crystal & symmetry & case & method & remark & result \\
\hline
orthorhombic Pb$_3$ZnSe$_3$Te & Pmm2 & - & HSE & - & calculated E$_g$^dir 0.950 eV \\
tetragonal ordered Ge$_{0.875}$Si$_{0.125}$ & P$\bar{4}$m2 & (001) in-plane biaxial strain of -2.4% & B3LYP & doubtful: the k-mesh, or the interpolation on it, may be too coarse & calculated E$_g$^dir 1.713 eV \\
TlYbSe2 & P63/mmc & - & mTASK & 4f levels left out & calculated E$_g$^dir 3.879 eV \\
trigonal MgAl$_2$GeO$_6$ & P$\bar{3}$m1 & lattice fixed to that of MgAl$_2$SnO$_6$ & HSE06+D3(BJ) & - & calculated E$_g$^dir 0.502 eV \\
monoclinic In$_3$Al$_3$As$_4$P$_2$ & Cm & pressurized to 1.5 GPa & mBEEF & - & calculated E$_g$^dir 1.529 eV \\
ordered SnSe$_{0.5}$Te$_{0.5}$ & - & 2D sheet, ε$_{biax}$ = +2.4% in plane & GW (G0W0@r²SCAN) & - & calculated E$_g$^dir 1.287 eV \\
In3AlGaP2As3 & Pm & - & GGA-PBEsol & - & calculated E$_g$^dir 0.221 eV \\
rhombohedral SrPdSb$_2$O$_6$ & R3 & lattice fixed to that of SrPdBi$_2$O$_6$ & DD-PBE0 & - & calculated E$_g$^dir 1.546 eV \\
orthorhombic BaGa$_2$B$_2$O$_7$ & Cmcm & (001) in-plane biaxial strain of -4.5%, no out-of-plane cell relaxation & HSE & - & calculated E$_g$^dir 6.361 eV; strain energy 45.41 meV per atom; average in-plane normal stress (+ tensile, − compressive) -13.87 GPa \\
YHfTaO6 & P-31c & - & PBE0 & - & calculated E$_g$^dir 6.595 eV \\
rhombohedral In$_2$Ga$_5$P$_7$ & R3m & +4.5% [0001] uniaxial strain & HSE & - & calculated E$_g$^dir 1.350 eV \\
tetragonal LiAg$_2$TaSe$_4$ & I$\bar{4}$ & - & SG4 & - & calculated E$_g$^dir 1.565 eV \\